First-principles data

Compound & Case & Theory & Remark & Result \\
\hline
acetylacetone (enol) adsorbed on α-cristobalite SiO2(101) with 4.9 F per nm² & coverage 0.61 per nm², intact & r2SCAN+rVV10 & - & deformation energy of the substrate 0.03 eV; adsorbate strain energy (distortion/interaction analysis) 0.01 eV; ΔE$_{int}$ of the deformed adsorbate and slab -0.61 eV; non-local dispersion part of the adsorption energy -0.29 eV \\
SiH(NMe2)3 adsorbed on Si(100)-(2×1), with one OH and one H on each dimer, and every OH on the same side of the row & coverage 0.85 per nm², intact & r2SCAN+rVV10 & - & deformation energy of the substrate 0.22 eV; adsorbate strain energy (distortion/interaction analysis) 0.20 eV; ΔE$_{int}$ of the deformed adsorbate and slab -1.23 eV; non-local dispersion part of the adsorption energy -0.45 eV \\
Hf(OtBu)4 adsorbed on hydroxylated α-Al2O3(0001), with 15.3 bridging OH per nm² & coverage 0.73 per nm², intact & r2SCAN+rVV10 & - & deformation energy of the substrate 0.01 eV; adsorbate strain energy (distortion/interaction analysis) 0.03 eV; ΔE$_{int}$ of the deformed adsorbate and slab -1.11 eV; non-local dispersion part of the adsorption energy -0.81 eV \\
CoCp2 adsorbed on hydroxylated monoclinic HfO2(-111), with 2.3 terminal OH, 2.3 bridging OH and 2.3 H2O per nm² & coverage 0.76 per nm², intact & r2SCAN+rVV10 & - & deformation energy of the substrate 0.14 eV; adsorbate strain energy (distortion/interaction analysis) 0.07 eV; ΔE$_{int}$ of the deformed adsorbate and slab -1.05 eV; non-local dispersion part of the adsorption energy -0.48 eV \\
EtSH adsorbed on fluorinated bixbyite In2O3(111), with 3.4 bridging F per nm² & coverage 0.56 per nm², intact & r2SCAN+rVV10 & - & deformation energy of the substrate 0.18 eV; adsorbate strain energy (distortion/interaction analysis) 0.05 eV; ΔE$_{int}$ of the deformed adsorbate and slab -1.41 eV; non-local dispersion part of the adsorption energy -0.29 eV \\
octafluorocyclobutane adsorbed on β-Si3N4(0001) with 6.0 F and 6.0 NH per nm² & coverage 0.67 per nm², intact & r2SCAN+rVV10 & - & deformation energy of the substrate 0.00 eV; adsorbate strain energy (distortion/interaction analysis) 0.01 eV; ΔE$_{int}$ of the deformed adsorbate and slab -0.52 eV; non-local dispersion part of the adsorption energy -0.34 eV \\
BuNH2 adsorbed on bare W(110) & coverage 0.88 per nm², intact & r2SCAN+rVV10 & - & deformation energy of the substrate 0.12 eV; adsorbate strain energy (distortion/interaction analysis) 0.07 eV; ΔE$_{int}$ of the deformed adsorbate and slab -1.97 eV; non-local dispersion part of the adsorption energy -0.50 eV \\
hydroxylated wurtzite ZnO(10$\bar{1}$0) with 3.0 terminal OH, 3.0 bridging OH and 3.0 H$_{2}$O per nm², with WCl$_{5}$ adsorbed & coverage 0.75 per nm², intact & r2SCAN+rVV10 & a bond of the surface opens & deformation energy of the substrate 3.53 eV; adsorbate strain energy (distortion/interaction analysis) 1.76 eV; ΔE$_{int}$ of the deformed adsorbate and slab -8.34 eV; non-local dispersion part of the adsorption energy -0.58 eV; ΔZPVE upon adsorption 0.02 eV; highest harmonic wavenumber of the adsorbate 391 cm⁻¹ \\
Co(MeCp)2 adsorbed on bare Cu(111) & coverage 1.14 per nm², intact & r2SCAN+rVV10 & - & deformation energy of the substrate 0.00 eV; adsorbate strain energy (distortion/interaction analysis) 0.14 eV; ΔE$_{int}$ of the deformed adsorbate and slab -1.39 eV; non-local dispersion part of the adsorption energy -0.61 eV \\
SiH(NMe2)3 adsorbed on bare β-Ga2O3(010) & coverage 0.73 per nm², intact & r2SCAN+rVV10 & the surface is metastable, as it has a lower form; at best metastable, as a reacted form is lower in r2SCAN+rVV10 & deformation energy of the substrate 1.17 eV; adsorbate strain energy (distortion/interaction analysis) 3.21 eV; ΔE$_{int}$ of the deformed adsorbate and slab -7.75 eV; non-local dispersion part of the adsorption energy -0.82 eV \\
AlMe2(OiPr) adsorbed on bare Ti(0001) & coverage 0.84 per nm², intact & r2SCAN+rVV10 & the slab's magnetism is unchecked; the slab's magnetism is probably much exaggerated; at best metastable, as a reacted form is lower in r2SCAN+rVV10 & deformation energy of the substrate 0.39 eV; adsorbate strain energy (distortion/interaction analysis) 2.93 eV; ΔE$_{int}$ of the deformed adsorbate and slab -6.08 eV; non-local dispersion part of the adsorption energy -0.67 eV \\
dicobalt hexacarbonyl tert-butylacetylene adsorbed on TiN(111), with a full layer of O in the places of the next N, and H on one O in three & coverage 0.62 per nm², intact & r2SCAN+rVV10 & an idealized termination & deformation energy of the substrate 0.02 eV; adsorbate strain energy (distortion/interaction analysis) 0.09 eV; ΔE$_{int}$ of the deformed adsorbate and slab -1.24 eV; non-local dispersion part of the adsorption energy -0.77 eV \\